| Formula | Symmetry | Case | Functional | Electron affinity χ [eV] |
|---|---|---|---|---|
| Ca5SnTe6(101) slab | C2/m | terminated by Ca2Te2 (out of Ca5SnTe6) over Ca5SnTe6, from the bulk band edges | r2SCAN+rVV10 | 2.53 |